cubic BaO₃Zr [#221] by RPBE → total (electronic + ionic) dielectric constant 106; vs measured: static permittivity 43 (cubic perovskite)
phenakite-type Li₂MoO₄ by r2SCAN+D3 → total (electronic + ionic) dielectric constant 5; vs measured: static permittivity 5.5 (ceramic, at microwave frequency)
Bi12GeO20 [I23] by BLYP → total (electronic + ionic) dielectric constant 67; vs measured: static permittivity 38 (298 K, clamped)
B1 CaS by HSE06+D3 → total (electronic + ionic) dielectric constant 10; vs measured: static permittivity 9.3
LiH [Fm-3m] by r2SCAN+rVV10 → total (electronic + ionic) dielectric constant 13; vs measured: static permittivity 13.2 (298 K, lithium-6 isotope)
BaF₄Ni [#36] by BLYP → total (electronic + ionic) dielectric constant 13
geikielite (MgO₃Ti) [#148] by HSE06+D3 → total (electronic + ionic) dielectric constant 17; vs measured: static permittivity 17 (ceramic, at 5 GHz)
brucite H₂MgO₂ by PBE → total (electronic + ionic) dielectric constant 7; vs measured: static permittivity 7 (powder)